With DD-RSH-CAM, we obtain for a Nb atom occupying a Sb lattice site (Nb_Sb) in orthorhombic antimony selenide (Pnma) (4c site, 6-fold coordinated by selenium, average site–Se distance 2.95 Å) (remark: this charge state isn't settled) a shortest Nb–Se separation, defect charge +2 of 2.57 Å, a displacement of Nb from the lattice site in charge state +2 of 0.67 Å, a shortest Nb–Se separation, defect charge +1 of 2.64 Å, a displacement of Nb from the lattice site in charge state +1 of 0.44 Å, a shortest Nb–Se separation, defect charge 0 of 2.67 Å and a displacement of Nb from the lattice site in charge state 0 of 0.42 Å.